Fe12NiGe3 [No. 221] was studied in r2SCAN meta-GGA, where its Ni atomic magnetic moment μ(Ni) equals 0.54 μB and its Ge atomic magnetic moment μ(Ge) equals -0.08 μB. BaPt2InGa [No. 129] was studied in r2SCAN meta-GGA, where its EFG tensor eigenvalue Vzz for Ba equals 2.79 ×10²¹ V/m², its Ba quadrupolar asymmetry parameter ηQ equals 0.00, its abs(CQ) for Ba equals 15.9 MHz, its highest Ba NQR frequency equals 7.95 MHz, its EFG tensor eigenvalue Vzz for In equals -1.07 ×10²¹ V/m² and its In quadrupolar asymmetry parameter ηQ equals 0.00.